Calculated properties

Within HSE, ReCoB (space group Pnma) (remark: not checked against measurements; the lattice has imaginary phonons at 295 K in one or more functionals; this method has a lower state, which isn't used) is found to have a Sharvin conductance per unit area through the (111) plane of 0.570 ×10¹⁵ S/m² and a ⟨G/A⟩ in the ballistic limit, averaged over all plane normals of 0.497 ×10¹⁵ S/m².